Q: What does MS0 give for a neutral vacancy on the Zn sublattice (next to 3 Se and 1 Te) in monoclinic Cd₄Zn₂Se₅Te in Cm (36 atoms per supercell, pure elements as reference) (remark: doubtful: it includes the strain energy of another functional's geometry)?
A: The energy of formation is 3.2 eV.

Q: What does DFT-PBEsol give for monoclinic Mg₅STe₃Se in Cm?
A: The harmonic mean of the directional hole effective masses is 0.560 mₑ and the energy of mixing ΔE_mix (reference states: Mg₅SSe₄ and Mg₅STe₄, both in space group Imm2) is 5.604 meV per atom.

Q: What does DFT-HSE06 give for substitutional Ir on the vanadium site in a sheet of PdV₂Te₆ (on 1 of 6 sublattice sites) (remark: doubtful)?
A: The work function φ is 5.3 eV.

Task: estimate the PBEsol+DMFT result for substitutional In on the Ru site in rhombohedral Ba₂LaRuO₆ in R3̄ (on 1 of 4 sublattice sites) (remark: not the ground state).
Answer: largest screened d-shell local moment in the paramagnetic phase 2.264 μ_B and largest unscreened (instantaneous) d-shell local moment 2.604 μ_B

Q: What does r²SCAN+D3(BJ) give for a neutral Al-on-Y antisite (site 2 of 2) in Y2Sc3AlN6 in Pm (24-atom cell, from the pure elements)?
A: The energy of formation is 1.8 eV.

Task: estimate the DFT-HSE06 result for substitutional Br on the Te site in orthorhombic Y₅Ni₂Te in Fmmm (on 1 of 4 sublattice sites).
Answer: electronic density of states near the Fermi level (within about 0.4 eV) 0.685 states/eV per atom

Task: estimate the DFT (LDA) result for Bi substituting for Se in CuAl2AsSe2 in I-4m2 (1 in 10).
Answer: net spin magnetic moment per cell 0.991 μ_B and maximum local spin moment 0.400 μ_B

Q: What does DFT-PBEsol give for rhombohedral Hf₃Cu₂Al₇ in R3̄m?
A: The lowest Γ-point phonon frequency excluding acoustic modes (imaginary reported as negative) is 79.63 cm^-1.

Task: estimate the PET-OMat-S (machine-learned potential) result for the (110) cubic MgPdAuZn surface in F4̄3m (slab thickness = 11.1 Å).
Answer: surface energy σ 0.9 J m⁻²

Task: estimate the optB88-vdW result for a neutral vacancy on the Nb sublattice in tetragonal NbV₅Mo₂ in I4/mmm (cell size N_atoms = 32).
Answer: electronic density of states near the Fermi level (within about 0.4 eV) 1.288 states/eV per atom

Q: What does DFT (LDA) give for TaIrCo in P63/mmc?
A: The formation energy from the elements is -0.5 eV atom⁻¹.

Task: estimate the PET-OMat-S (machine-learned potential) result for a neutral H interstitial defect in monoclinic Hf₄ZnN₂ in P2₁/m (28 atoms per supercell, pure elements as reference).
Answer: energy of formation -0.5 eV